DFT (PBE) predicts that Ti3Sn in Pm-3m has a volume of 18.2 Å³ per atom.

PBE+U predicts that Mn3Co4AgO12 in Im-3 has a volume of 9.9 Å³ per atom.

PBE+D3(BJ) gives AsGaInSb in P3m1 an energy of formation of -0.08 eV per atom.

HSEsol predicts that a 2D form of GaS has an ionization potential of 6.87 eV.

DFT (PBE) predicts that AsGaIn5P2Sb3 in Pm (sheared by +1.8% between the [010] and [001] axes) has an energy relative to the unstrained cell of 0.623 meV/atom and a shear stress of 0.364 GPa.

PBE+D3(BJ) predicts that Se7TeW4 in Cm (+0.8% strain applied along the [010] axis) has a hole mass (harmonic mean over directions) of 0.885 m_e, an energy relative to the unstrained cell of 0.705 meV/atom and a uniaxial stress, positive in tension of 1.424 GPa.

DFT (PBEsol) predicts that CeNi2Si2 in I4/mmm has a density of states within about 0.2 eV of the Fermi level of 1.151 states/eV per atom.

DFT (PBE) gives Br2ClTl3 in P-6m2 (under biaxial strain of -2.4% in the (0001) plane) a hole mass (harmonic mean over directions) of 0.420 m_e, an energy relative to the unstrained cell of 3.032 meV/atom and a mean in-plane stress, positive in tension of -0.520 GPa.